| formula | functional | remark | adatom–Pt bond length (shortest) at the lowest-barrier diffusion transition state [angstrom] | adatom z coordinate at the saddle point of the easiest hop, with the clean surface's topmost atom at z = 0 [angstrom] | Bader charge at the transition state of the lowest-barrier hop [e] | absolute value of the Hirshfeld-projected spin moment on the adatom, easiest-hop TS [μ_B] |
|---|---|---|---|---|---|---|
| a single Y adatom on Pt(111) | r²SCAN+rVV10 | the program warned about an electronic state | 2.55 | 2.06 | 1.69 | 0.00 |